First-principles data

Sr₂PdO₃ (Immm, #71), +1.5% biaxial (100) strain at constant perpendicular cell length by r²SCAN => E_strained − E_unstrained 6.463 meV per atom, average in-plane stress (σxx + σyy)/2 (tensile > 0) 4.687 GPa
MgZn₃O₄ (P4̄m2, #115), ε_[110] = +1.5%, uniaxial by MACE-MPA-0 (machine-learned potential) => E_strained − E_unstrained 0.574 meV per atom, longitudinal stress in uniaxial tension (+) or compression (−) 1.009 GPa